DFT results

crystal	space group	system	functional	density of states within about 0.4 eV of the Fermi level [states/eV per atom]
AgZr4	I4/mmm	neutral antisite Zr on the Ag sublattice, 25-atom simulation cell	GGA-PBEsol	1.164